Computed values

substitutional fluorine impurity (F_O) in amorphous In-Ga-Zn-O of composition In:Ga:Zn = 2:1:2, defect charge +1, fluoride anion with one Zn–F bond of 2.24 Å and two In–F bonds of 2.26 and 2.31 Å by DFT (r2SCAN) (remark: a learned potential made the glass) → largest harmonic vibrational wavenumber with only the defect atoms free to move 274 cm⁻¹, net atomic charge of that F from Bader analysis -0.79 e
substitutional fluorine impurity (F_O) in amorphous In-Ga-Zn-O of composition In:Ga:Zn = 1:1:4, charge +1, as a fluoride ion, with F bonded to Ga at 2.01 Å, Ga at 2.02 Å, Zn at 2.11 Å by DFT (r2SCAN) (remark: a learned potential made the glass) → largest harmonic vibrational wavenumber with only the defect atoms free to move 348 cm⁻¹, net atomic charge of that F from Bader analysis -0.80 e
substitutional nitrogen impurity (N_O) in amorphous In-Ga-Zn-O of composition In:Ga:Zn = 3:1:2, charge -1, as a nitride ion, with N bonded to Zn at 1.94 Å, Zn at 1.96 Å, In at 2.08 Å, In at 2.38 Å by DFT (r2SCAN) (remark: a learned potential made the glass) → largest harmonic vibrational wavenumber with only the defect atoms free to move 622 cm⁻¹, net atomic charge of that N from Bader analysis -1.51 e
F-doped amorphous Ga-Zn-O (one F_O, Ga:Zn = 1:5), charge: +1, species: fluoride, F neighbors: Zn 1.96 Å, Zn 2.18 Å, Zn 2.18 Å by DFT (r2SCAN) (remark: a learned potential made the glass) → largest harmonic vibrational wavenumber with only the defect atoms free to move 354 cm⁻¹, net atomic charge of that F from Bader analysis -0.80 e
substitutional nitrogen impurity (N_O) in amorphous In-Ga-Zn-O of composition In:Ga:Zn = 5:1:6, charge -1, as a nitride ion, with N bonded to Zn at 1.95 Å, Zn at 2.02 Å, In at 2.02 Å, In at 2.21 Å by DFT (r2SCAN) (remark: a learned potential made the glass; in a larger cell the conduction band may take its electrons) → largest harmonic vibrational wavenumber with only the defect atoms free to move 742 cm⁻¹, net atomic charge of that N from Bader analysis -1.54 e
O-site N dopant in a-Ga2O3, charge -1, as a nitride ion, with N bonded to Ga at 1.84 Å, Ga at 1.86 Å, Ga at 1.88 Å, Ga at 2.23 Å by DFT (r2SCAN) (remark: a learned potential made the glass) → largest harmonic vibrational wavenumber with only the defect atoms free to move 785 cm⁻¹, net atomic charge of that N from Bader analysis -1.62 e
Cl on O's site in amorphous Ga-Zn oxide (Ga:Zn = 1:2), charge +1, as a chloride ion, with Cl bonded to Zn at 2.27 Å, Zn at 2.41 Å, Zn at 2.54 Å by DFT (r2SCAN) (remark: a learned potential made the glass) → largest harmonic vibrational wavenumber with only the defect atoms free to move 266 cm⁻¹, net atomic charge of that Cl from Bader analysis -0.64 e
F on O's site in amorphous Ga-Zn oxide (Ga:Zn = 1:1), charge +1, as a fluoride ion, with F bonded to Ga at 1.87 Å, Ga at 1.93 Å by DFT (r2SCAN) (remark: a learned potential made the glass) → largest harmonic vibrational wavenumber with only the defect atoms free to move 462 cm⁻¹, net atomic charge of that F from Bader analysis -0.76 e
substitutional fluorine impurity (F_O) in amorphous In-Ga-Zn-O of composition In:Ga:Zn = 2:1:3, charge -1, as a fluoride ion, with two electrons trapped near it, with F bonded to In at 2.17 Å, In at 2.20 Å, In at 2.37 Å by DFT (r2SCAN) (remark: a learned potential made the glass; in a larger cell the conduction band may take its electrons) → largest harmonic vibrational wavenumber with only the defect atoms free to move 428 cm⁻¹, net atomic charge of that F from Bader analysis -0.82 e
N on O's site in amorphous InGaZnO4 of low density (4.75 g/cm³), charge -1, as a nitride ion, with N bonded to Ga at 1.85 Å, In at 2.08 Å, In at 2.25 Å, In at 2.30 Å by DFT (r2SCAN) (remark: a learned potential made the glass) → largest harmonic vibrational wavenumber with only the defect atoms free to move 794 cm⁻¹, net atomic charge of that N from Bader analysis -1.53 e
one added water molecule (whole or as two hydroxyls) in amorphous In-Ga-Zn oxide (In:Ga:Zn = 2:1:1), charge 0, as two hydroxyls, with O bonded to In at 2.14 Å, In at 2.14 Å, and O bonded to Zn at 2.06 Å, In at 2.12 Å by DFT (r2SCAN) (remark: a learned potential made the glass) → largest harmonic vibrational wavenumber with only the defect atoms free to move 3597 cm⁻¹, mean Bader charge on those oxygen atoms -1.28 e
substitutional chlorine impurity (Cl_O) in amorphous In-Ga-Zn-O of composition In:Ga:Zn = 1:1:2, charge +1, as a chloride ion, with Cl bonded to Zn at 2.37 Å, In at 2.55 Å, Zn at 2.61 Å, In at 2.63 Å by DFT (r2SCAN) (remark: a learned potential made the glass) → largest harmonic vibrational wavenumber with only the defect atoms free to move 293 cm⁻¹, net atomic charge of that Cl from Bader analysis -0.64 e